formula  system  theory  remark  isotropic component of the ¹⁷⁷Hf hyperfine tensor [MHz]  ¹⁷⁷Hf dipolar HFC A_dip (A∥ = A_iso + 2A_dip) [MHz]
monoclinic hafnia  Zr substituting for Hf paired with N substituting for O, charge +2, spin 1/2, on the O site with 3 Hf at a mean 2.08 Å, about C1 symmetry, nucleus: Hf with 7 O at 2.03 to 2.26 Å, 3.1 Å from the atom with the most spin  DFT-HSE06  the isotropic part lacks core polarization  25.2  2.63